Calculations on La2RuFeSi2 in P-4m2 with DFT-PBE yield a density of states within about 0.4 eV of the Fermi level of 0.788 states/eV per atom.
With AM05, we obtain for a Zr-on-Ti substitution in orthorhombic NbTiSi$_{4}$ in F222 (25% Zr substitution) a density of states within about 0.4 eV of the Fermi level of 0.267 states/eV per atom.
With DFT-PBEsol, we obtain for B2 NiMn in Pm-3m a density of states within about 0.4 eV of the Fermi level of 0.787 states/eV per atom, a spin polarisation near the Fermi level of -40.41 % and a largest spin moment on one atom of 3.428 μB.
Calculations on neutral Ni on the Co site (site 2 of 2) in triclinic NiCo$_{4}$Si$_{10}$ in P$\bar{1}$ (30-atom host supercell) with DFT-PBE yield a density of states within about 0.4 eV of the Fermi level of 0.257 states/eV per atom.